compound & system & theory & remark & harmonic frequency ω [cm^-1] \\
\hline
α-cristobalite SiO$_{2}$(101) surface with 4.9 single silanol groups per nm² & band of the torsion of OH bonded to Si (mixed with the bend of SeH bonded to Hf; one mode per cell) at the reacting site after the step O-HfCl3* + H2Se → O-HfCl2(SeH)* + HCl (earlier: HfCl4 binds at O-H and loses Cl as HCl), slab model with a cell area of 1.6 nm² & GGA-PBEsol & such values missed their lab check in r2SCAN+rVV10; the product may have lower forms; less sure, as it couples to atoms that were held & 591 \\